First-principles data

Task: estimate the DFT (PBEsol) result for a neutral germanium self-interstitial in CoNi6Ge4 (cobalt nickel germanide) (space group P3m1) (33-site supercell) (remark: doubtful: the average over energy may be far from the value at the Fermi level itself, and can even change the other way).
Answer: D(E) averaged from about 0.4 eV below to about 0.4 eV above E_F 0.545 states/eV per atom

Q: What does DFT (PBEsol) give for a neutral ruthenium antisite on the copper site in Ru2PtCuAl2 intermetallic (space group Cmmm) (24-site supercell)?
A: The D(E) averaged from about 0.4 eV below to about 0.4 eV above E_F is 0.763 states/eV per atom.

Task: estimate the HSE06 hybrid DFT result for Na2TcI6 (sodium technetium iodide) (space group R-3) (remark: doubtful: the cells may be in different spin or electronic states, so their differences needn't come from the stated change).
Answer: D(E) averaged from about 0.4 eV below to about 0.4 eV above E_F 0.616 states/eV per atom

Task: estimate the DFT (PBEsol) result for a neutral uranium monovacancy in Li2UN2 (lithium uranium nitride) (space group P-3m1) (30-site supercell).
Answer: D(E) averaged from about 0.4 eV below to about 0.4 eV above E_F 0.654 states/eV per atom, spin polarization near the Fermi level 48.77 %, M_tot per cell 5.893 μB and maximum local spin moment 1.360 μB

Q: What does HSE06 hybrid DFT give for sulfur incorporated on the selenium sublattice (site 1 of 2) in Sc8C3Se4O (space group R-3m) (1/8 substitution)?
A: The D(E) averaged from about 0.4 eV below to about 0.4 eV above E_F is 0.236 states/eV per atom.

Q: What does HSE06 hybrid DFT give for selenium incorporated on the phosphorus sublattice (site 4 of 4) in Zr7P4 (zirconium phosphide) (space group P-1) (1/16 substitution)?
A: The D(E) averaged from about 0.4 eV below to about 0.4 eV above E_F is 0.463 states/eV per atom.

Task: estimate the BEEF-vdW result for magnesium incorporated on the titanium sublattice in TiCoSi (titanium cobalt silicide) (space group P-62m) (16.7% Mg-doped).
Answer: D(E) averaged from about 0.4 eV below to about 0.4 eV above E_F 0.693 states/eV per atom

Task: estimate the HSE06 hybrid DFT result for TiTaNb6 intermetallic (space group Amm2).
Answer: D(E) averaged from about 0.4 eV below to about 0.4 eV above E_F 1.147 states/eV per atom

Task: estimate the SCAN+rVV10 result for a neutral Fe-on-Mn antisite in FeMnAl2 (space group P4/mmm) (32-atom cell) (remark: doubtful).
Answer: D(E) averaged from about 0.4 eV below to about 0.4 eV above E_F 0.464 states/eV per atom, spin polarization near the Fermi level -17.78 %, M_tot per cell 30.95 μB and maximum local spin moment 3.403 μB

Task: estimate the HSE06 hybrid DFT result for WVO4 (tungsten vanadium oxide) (space group Pmn2_1).
Answer: D(E) averaged from about 0.4 eV below to about 0.4 eV above E_F 0.108 states/eV per atom, spin polarization near the Fermi level 32.53 % and maximum local spin moment 1.517 μB

Task: estimate the HSE06 hybrid DFT result for silicon incorporated on the carbon sublattice (site 2 of 2) in Ti7HfC2N2 (space group Pmm2) (1/8 substitution).
Answer: D(E) averaged from about 0.4 eV below to about 0.4 eV above E_F 0.389 states/eV per atom

Q: What does r2SCAN meta-GGA give for a neutral aluminum monovacancy (14-fold site) in Ru3CoRh2Al6 intermetallic (space group Cmmm) (36-site supercell)?
A: The D(E) averaged from about 0.4 eV below to about 0.4 eV above E_F is 0.563 states/eV per atom.

Task: estimate the vdW-DF result for a neutral niobium antisite on the sulfur site (site 4 of 4) in HfZrNb2S8 (hafnium zirconium niobium sulfide) (space group C2/m) (24-site supercell).
Answer: D(E) averaged from about 0.4 eV below to about 0.4 eV above E_F 0.425 states/eV per atom

Task: estimate the GFN1-xTB (tight binding) result for a neutral C vacancy (site 3 of 3) in SnSi5C3Ge3 (space group Pmm2) (48-atom cell).
Answer: D(E) averaged from about 0.4 eV below to about 0.4 eV above E_F 0.191 states/eV per atom

Q: What does r2SCAN+D3(BJ) give for a neutral Al-on-C antisite in Ti8AlC4 (space group C2/m) (26-atom cell)?
A: The D(E) averaged from about 0.4 eV below to about 0.4 eV above E_F is 0.641 states/eV per atom.

Q: What does HSE06 hybrid DFT give for Pt3Sn4 intermetallic (space group R-3m)?
A: The D(E) averaged from about 0.4 eV below to about 0.4 eV above E_F is 0.275 states/eV per atom.

Task: estimate the r2SCAN+D3(BJ) result for a neutral tin antisite on the copper site in CuInSn2 intermetallic (space group P4/mmm) (32-site supercell).
Answer: D(E) averaged from about 0.4 eV below to about 0.4 eV above E_F 0.427 states/eV per atom

Q: What does HSE06 hybrid DFT give for CaMgAu5 intermetallic (space group I-4m2)?
A: The D(E) averaged from about 0.4 eV below to about 0.4 eV above E_F is 0.304 states/eV per atom.

Q: What does DFT (PBEsol) give for tungsten incorporated on the molybdenum sublattice in Nb7Mo intermetallic (space group I4/mmm) (1/4 substitution)?
A: The D(E) averaged from about 0.4 eV below to about 0.4 eV above E_F is 1.243 states/eV per atom.

Task: estimate the HSE06 hybrid DFT result for Hf2ZrInC (space group P4/mmm).
Answer: D(E) averaged from about 0.4 eV below to about 0.4 eV above E_F 0.413 states/eV per atom

Q: What does OFR2 give for CaAg4Bi intermetallic (space group F-43m)?
A: The D(E) averaged from about 0.4 eV below to about 0.4 eV above E_F is 0.342 states/eV per atom.

Task: estimate the r2SCAN meta-GGA result for a neutral zirconium monovacancy (8-fold site) in Zr3RuFe2 intermetallic (space group P4/mmm) (24-site supercell).
Answer: D(E) averaged from about 0.4 eV below to about 0.4 eV above E_F 0.677 states/eV per atom, spin polarization near the Fermi level -16.79 %, M_tot per cell 10.8 μB and maximum local spin moment 2.350 μB

Q: What does mBEEF give for bismuth incorporated on the arsenic sublattice (4-fold site) in Pd4La2As3Te (space group P-4m2) (16.7% Bi-doped)?
A: The D(E) averaged from about 0.4 eV below to about 0.4 eV above E_F is 0.439 states/eV per atom.

Q: What does DFT-LDA give for titanium incorporated on the manganese sublattice in Cu2InMnSe4 (copper indium manganese selenide) (space group I-42m) (1/4 substitution)?
A: The D(E) averaged from about 0.4 eV below to about 0.4 eV above E_F is 0.326 states/eV per atom, the spin polarization near the Fermi level is 59.10 %, the M_tot per cell is 12.9 μB and the maximum local spin moment is 4.262 μB.

Q: What does r2SCAN meta-GGA give for gallium incorporated on the copper sublattice (site 1 of 2) in Cu3Ba2O4Br2 (space group Fmmm) (1/9 substitution)?
A: The D(E) averaged from about 0.4 eV below to about 0.4 eV above E_F is 0.147 states/eV per atom, the spin polarization near the Fermi level is 10.35 %, the M_tot per cell is 2.274 μB and the maximum local spin moment is 0.660 μB.

Q: What does r2SCAN meta-GGA give for a neutral barium monovacancy in BaRhPtIn2 intermetallic (space group P4/nmm) (30-site supercell)?
A: The D(E) averaged from about 0.4 eV below to about 0.4 eV above E_F is 0.456 states/eV per atom.

Task: estimate the r2SCAN meta-GGA result for a neutral aluminum antisite on the rhodium site in RhCo3Al4 intermetallic (space group P4/mmm) (32-site supercell) (remark: doubtful: the run may have ended in a false, metastable or unconverged electronic or spin state).
Answer: D(E) averaged from about 0.4 eV below to about 0.4 eV above E_F 0.312 states/eV per atom, spin polarization near the Fermi level 11.84 %, M_tot per cell 2.48 μB and maximum local spin moment 0.748 μB

Q: What does r2SCAN-L give for a neutral Zn vacancy in Ni5ZnAl2 (space group Cmmm) (32-atom cell)?
A: The D(E) averaged from about 0.4 eV below to about 0.4 eV above E_F is 0.631 states/eV per atom.

Task: estimate the HSE06 hybrid DFT result for bismuth incorporated on the titanium sublattice in C11b PdTi2 (10% Bi-doped).
Answer: D(E) averaged from about 0.4 eV below to about 0.4 eV above E_F 0.501 states/eV per atom

Task: estimate the HSE06 hybrid DFT result for Re substituting for Al (6-fold site) in Cu2Al3 (space group P-3m1) (1 in 18).
Answer: D(E) averaged from about 0.4 eV below to about 0.4 eV above E_F 0.244 states/eV per atom

Q: What does HSE06 hybrid DFT give for strontium incorporated on the calcium sublattice in CaAgZn4 intermetallic (space group F-43m) (1/4 substitution)?
A: The D(E) averaged from about 0.4 eV below to about 0.4 eV above E_F is 0.348 states/eV per atom.

Q: What does SOGGA give for tin incorporated on the vanadium sublattice in trirutile V2WO6 (1/8 substitution)?
A: The D(E) averaged from about 0.4 eV below to about 0.4 eV above E_F is 0.482 states/eV per atom, the spin polarization near the Fermi level is 66.87 %, the M_tot per cell is 14.86 μB and the maximum local spin moment is 1.795 μB.